MgSe2(110) [Pa-3] with a Mo3B2(100) [P4/mbm] overlayer; r²SCAN+rVV10 with HSE06 band edges (remark: this method failed a lab check: a barrier's change between two metals on one substrate); n-type Schottky barrier 1.24 eV; p-type Schottky barrier 1.42 eV
Sb(0001)/1L GeSe junction; r²SCAN+rVV10 with HSE06 band edges (remark: this method failed a lab check: a barrier's change between two contacts, against spectra); n-type Schottky barrier 0.995 eV; p-type Schottky barrier 0.875 eV